DFT results

interstitial O near the interfaces of HfO2 on an interfacial SiO2 layer on Si(001), 0.9 Å into the amorphous HfO2 from interface 2, the first interface of SiO2 with HfO2, bonded to 1 Hf + 1 O + 1 Si at charge 0, bonded to 1 Hf + 2 Si at charge -2
functional: HISS
remark: one site in one model; includes a wider rearrangement of the stack; the defect moves or rebonds away from this site; not converged with the cell's size; its depth differs with its charge; the same calculation in HSE06 missed its lab check
U_eff = E(q+1) + E(q−1) − 2E(q) at q = -1: -1.15 eV

sapphire (aluminium oxide), yttrium–zirconium complex (Y_Al–Zr_Al), charge -1, spin 1, about C1 symmetry, nucleus: Y with 6 O at 2.10 to 2.30 Å, part of the defect, 2.7 Å from the atom with the most spin
functional: DD-PBE0 on HSE06 geometries
remark: hardly checked against measurements for such a metal; the orbital term is left out, and may be large; the isotropic part lacks core polarization
isotropic hyperfine constant a of yttrium-89: -10.9 MHz
anisotropic ⁸⁹Y hyperfine parameter b (A∥ = a + 2b): -2.93 MHz

an intermediate of the gas-phase ligand exchange Ti(N(CH3)2)4 + SiH2I2 → Ti(N(CH3)2)3I + SiH2IN(CH3)2, singlet, with both the old and the new bonds
functional: ωB97M-V//ωB97X-D3(BJ)
remark: not checked against measurements
H_rel (298 K, separated reactants as zero): -22.5 kJ/mol

non-crystalline In-Ga oxide of metal composition In:Ga = 1:5, O atom (bonded to 3 Ga; 3.41 Å from the defect) at interstitial H (charge -1; as a hydroxyl; nearest metals Ga at 2.6 Å, In at 2.7 Å, Ga at 2.8 Å, Ga at 3.1 Å and Ga at 3.2 Å)
functional: r2SCAN
remark: not checked against measurements; a learned potential made the glass; metals trap two of the electrons, and in HSE06 such forms are almost never as stable as charge +1; includes a lasting rearrangement of the glass; without the cell's charged background, about 0.2 eV higher per unit of positive charge; with the core hole its sign may differ
initial-state ΔBE(O 1s) vs. the O mean in the defect-free film: 0.26 eV
initial-state oxygen 1s core-electron binding energy minus that of the same atom without the defect: -0.08 eV

elemental ruthenium (Ru) (No. 225), in uniaxial strain normal to (111), lateral lattice held
functional: r2SCAN
remark: run without spin, though a magnetic state lies lower at the highest stress; past the first instability in r2SCAN
volumetric strain at a tensile strain of 24%: 24.0 %

non-crystalline In-Ga oxide of metal composition In:Ga = 1:1, O atom (neighbours Ga at 1.86 Å (which has 5 O), In at 2.07 Å (4 O), In at 2.16 Å (5 O); 2.78 Å from the defect) at an O vacancy (charge 0; the missing O was bonded to 3 In and 1 Ga; nearest metals Ga at 1.6 Å, In at 2.1 Å, In at 2.3 Å, In at 2.6 Å and In at 3.2 Å), 1 eV broadening, energy scale calibrated to ZnO's measured peak
functional: r²SCAN with a full core hole
remark: not checked against measurements; a learned potential made the glass
σ_peak (O K-edge absorption, 1st of 2 peaks): 0.87 Mb
O K-edge absorption cross section at the 2nd of 2 peaks: 0.89 Mb

amorphous HfF4, ligand transfer F* + Al(CH3)3 → CH3* + AlF(CH3)2, which hands CH3 to a top Hf atom (originally bonded to 6 F), 1.39 nm² cell
functional: rev-vdW-DF2//r²SCAN+rVV10
remark: r2SCAN+rVV10 missed its lab check on barriers; a higher saddle may lie on the way; a lower path may exist; a more strongly bound state lies off this path; one site of one small amorphous model
max_(i<j) (Ej − Ei) along the reaction path, including desorption: 1.49 eV

Si vacancy near the SiO2/relaxed Si0.5Ge0.5(001) interface, 4.9 Å into the Si0.5Ge0.5 from interface 2, at a site bonded to 2 Ge + 2 Si
functional: TASK
remark: one site in one model; a nearby site is lower; a lower state of another sort isn't counted; not converged with the cell's size; the same calculation in HSE06 missed its lab check
U_eff = E(q+1) + E(q−1) − 2E(q) at q = 0: 0.95 eV

non-crystalline In-Zn oxide of metal composition In:Zn = 1:2, Zn atom (bonded to 4 O at 1.94 to 2.06 Å), defect-free, quenched sample 6
functional: LAK on r²SCAN geometries
remark: such values missed their lab check; a learned potential made the glass
C_Q (e²qQ/h) of ⁶⁷Zn: -24.6 MHz

CHOH adsorbed on Ir(111) precovered with 2.9 PF3 per nm², 1.03 nm² cell
functional: optB88-vdW//rev-vdW-DF2
remark: the same calculation in rev-vdW-DF2 missed its lab check on clean surfaces
ΔEf (vs. CH4(g), H2O(g), H2(g)): 0.87 eV
adsorption energy penalty vs. the clean surface (positive = weaker binding): -0.04 eV

F loss from WOF4* to give WOF3* and F* on the Si-terminated (112) facet of tetragonal-phase WSi2 already carrying 5.6 I adatoms per nm², 1.24 nm² cell
functional: RPBE//rev-vdW-DF2
remark: the surface itself rearranges; the layer has a lower arrangement that the search missed; the layer rearranges into a higher form than its reference, and a lower one may exist; may include a further rebuilding of the surface; the reactant is unbound in this method, so this means little
activation energy (Ea) relative to the adsorbed reactant state: 1.71 eV

gaseous In2(C4H7O3)2(Me)4 in the saturated vapor over solid In2(C4H7O3)2(Me)4 (C4H7O3 has SMILES COC(=O)C(C)[O-]), molecular crystal, space group P1, 1 formula unit per primitive cell
functional: rev-vdW-DF2
remark: this method missed its lab check on differences between like compounds; melting and decomposition are ignored; this method overstates metal-organics' vapor pressures, on average over tenfold; a very soft mode may overstate the entropy and pressure; this functional's sublimation energies depend on the pseudopotentials
vapour-phase mole fraction at the temperature where the vapour pressure reaches 1 Torr: 1

Ge(100)-(2×1), with one OH and one H on each dimer, and every OH on the same side of the row, F atom (bonded to Ge of the surface; F-surface Ge 1.80 Å) of reacted ClF3 (split into ClF (with no bond to the surface) and 2 × F (on Ge)), coverage 0.78 per nm²
functional: HSE06 ΔSCF on r²SCAN+rVV10 geometries
remark: not checked against measurements; other products may be lower
core-level F 1s binding-energy shift relative to F bonded to Cl in gaseous ClF3, a mean over 3 such atoms: -3.83 eV

an α-In2Se3-type monolayer of Al2Te3, in a form with sixfold metals and the middle anion off-centre, on its own relaxed lattice
functional: r2SCAN
remark: not checked against measurements
relative energy (polar phase set to zero): 134.64 meV per 5-atom cell

reconstructed hydroxylated (0001) surface of hexagonal La2O3 with 7.5 of its OH groups per nm² replaced by bromine, reaction OH(surface) + HBr(g) → Br(surface) + H2O(g), 1.20 nm² cell
functional: r²SCAN+rVV10
remark: not checked against measurements; a rebuilt layer, which a real surface needn't reach
mean energy of reaction for raising the coverage from 5.0 per nm² to this value: -0.47 eV

CoF2(110) surface, reaction Co(CH3)2* → Co vacancy + Co(CH3)2(g) at a top Co atom (originally bonded to 5 F), 1.25 nm² cell
functional: RPBE//r²SCAN+rVV10
remark: not checked against measurements; its electronic state is in doubt
energy cost of releasing the etch product from the surface into the gas phase: 0.72 eV